Simulation summary

1. Mg4AlNbO8 [I-4], neutral vacant Mg site (Va(Mg)), 28-atom cell, from the pure elements: PBEsol (remark: doubtful: it includes the strain energy of another functional's geometry) formation energy 8.21 eV
2. 15R-silicon carbide, neutral Si-on-C antisite defect (Si(C)) (site 5 of 5), 40-atom cell, Si-rich: PBE formation energy 4.17 eV
3. Sr2Pb2O3S [Fmm2], neutral O vacancy (site 1 of 2), 32-atom cell, from the pure elements: SevenNet-0 (machine-learned potential) (remark: doubtful: it includes the strain energy of another functional's geometry) formation energy 2.88 eV
4. graphite (carbon) [P63/mmc], neutral H in an interstitial position (H(i)), 36-atom cell, from the pure elements: r²SCAN (remark: doubtful: it includes the strain energy of another functional's geometry) formation energy 1.45 eV
5. L12 Cu3Au [Pm-3m], neutral Au-on-Cu antisite defect (Au(Cu)), 32-atom cell, Au-rich: r²SCAN (remark: doubtful) formation energy 0.13 eV
6. Pd6ZnHg [P-6m2], neutral Zn-on-Pd antisite (site 2 of 2), 24-atom cell, from the pure elements: r²SCAN (remark: doubtful: it includes the strain energy of another functional's geometry) formation energy -0.97 eV
7. ferroelectric orthorhombic hafnium dioxide, neutral H in an interstitial position (H(i)), 24-atom cell, Hf-rich: LDA (remark: doubtful: it includes the strain energy of another functional's geometry) formation energy 2.37 eV
8. Zn6S5Se [P3m1], neutral vacant Zn site (Va(Zn)) (site 2 of 6), 36-atom cell, from the pure elements: PBE (remark: doubtful: it includes the strain energy of another functional's geometry) formation energy 2.78 eV
9. thallium indium disulfide-II, neutral vacant S site (Va(S)), 28-atom cell, from the pure elements: PET-OMAD-S (machine-learned potential) formation energy 2.23 eV
10. GaAl2PAs2 [P3m1], neutral Al-on-P antisite defect (Al(P)), 24-atom cell, from the pure elements: r2SCAN+D3(BJ) (remark: doubtful: it includes the strain energy of another functional's geometry) formation energy 4.31 eV
11. Cu2CdSnO4 [P312], neutral vacant O site (Va(O)) (4-fold site), 24-atom cell, from the pure elements: PBE (remark: doubtful: it includes the strain energy of another functional's geometry) formation energy 2.89 eV
12. MgBeZn2S4 [R3m], neutral vacant Mg site (Va(Mg)), 32-atom cell, from the pure elements: PBEsol formation energy 5.21 eV
13. LaYAl2O6 [Imm2], neutral Al-on-Y antisite, 40-atom cell, from the pure elements: WC (remark: doubtful: it includes the strain energy of another functional's geometry) formation energy 4.30 eV
14. In3Ga2AlP6 [P3m1], neutral Al-on-In antisite defect (Al(In)) (site 3 of 3), 36-atom cell, from the pure elements: PET-OMat-S+D3(BJ) (machine-learned potential) formation energy -0.94 eV
15. β-InCl [Cmcm], neutral H interstitial, 24-atom cell, Cl-rich: r2SCAN+rVV10 (remark: doubtful) formation energy 1.13 eV
16. KBe2BO3F2 [R32], neutral O interstitial, 36-atom cell, from the pure elements: LDA (remark: doubtful: it includes the strain energy of another functional's geometry) formation energy 1.71 eV
17. NbMoSe4 [P-6m2], neutral native Nb interstitial (Nb(i)), 24-atom cell, from the pure elements: PBE+D3(BJ) formation energy 0.79 eV
18. C-type lutetium(III) oxide, neutral vacant Lu site (Va(Lu)) (site 2 of 2), 40-atom cell, O-rich: PBEsol (remark: doubtful) formation energy 4.08 eV
19. Ti3Nb2CN4 [Cm], neutral N vacancy (site 3 of 4), 30-atom cell, from the pure elements: r²SCAN formation energy 2.73 eV
20. ordered SrCuSi0.5Ge0.5 [Pmm2], neutral vacant Ge site (Va(Ge)), 24-atom cell, from the pure elements: revPBE+D3(BJ) (remark: doubtful: it includes the strain energy of another functional's geometry) formation energy 1.93 eV
21. aluminum monoxycarbide [P-6m2], neutral vacant Al site (Va(Al)) (next to 3 C and 2 O), 32-atom cell, from the pure elements: PBEsol formation energy 5.88 eV
22. WSiC2 [P3m1], neutral Li interstitial, 32-atom cell, from the pure elements: vdW-DF-cx (remark: doubtful: it includes the strain energy of another functional's geometry) formation energy 1.06 eV
23. Sc3InN4 [R-3m], neutral Sc vacancy (site 1 of 2), 32-atom cell, from the pure elements: MACE-MPA-0+D3(BJ) (machine-learned potential) formation energy 7.75 eV
24. iridium dioxide [P42/mnm], neutral C in an interstitial position (C(i)), 24-atom cell, Ir-rich: PET-OMat-S (machine-learned potential) formation energy 3.83 eV
25. HfTaC2 [R-3m], neutral vacant Ta site (Va(Ta)), 32-atom cell, from the pure elements: PBE formation energy 5.71 eV
26. indium [R-3m], neutral single vacancy (Va(In)), 27-atom cell, from the pure elements: PBE (remark: doubtful) formation energy 0.46 eV; vs experiment: In (I4/mmm): vacancy formation energy = 0.54 eV (positron annihilation angular correlation)
27. CsHgF3 [P4/mmm], neutral vacant Hg site (Va(Hg)), under -1.2% of biaxial strain in the (001) plane, 30-atom cell, from the pure elements: LDA formation energy 4.16 eV
28. ordered Si0.5Ge0.5 [Pmma], neutral Si-on-Ge antisite defect (Si(Ge)), under -1.2% of biaxial strain in the (100) plane ({110} on the underlying cubic axes), 32-atom cell, Si-rich: revTPSS (remark: doubtful: it includes the strain energy of another functional's geometry) formation energy 0.01 eV
29. Ni2MnIn [Fm-3m], neutral In-on-Ni antisite, 32-atom cell, from the pure elements: PBE formation energy 1.61 eV
30. ordered Mg0.5Zn0.5F2 [Cmmm], neutral vacant Zn site (Va(Zn)), under -2% of biaxial strain in the (001) plane ({001} on the underlying tetragonal axes), 24-atom cell, from the pure elements: LDA formation energy 9.43 eV
31. ordered InSe0.5S0.5 [Cm], neutral vacant In site (Va(In)) (site 1 of 6), 36-atom cell, from the pure elements: PBE+D3(BJ) formation energy 2.50 eV
32. ordered Ta0.5Nb0.5N [Imm2], neutral native N interstitial (N(i)), 32-atom cell, from the pure elements: MACE-MPA-0 (machine-learned potential) formation energy 3.26 eV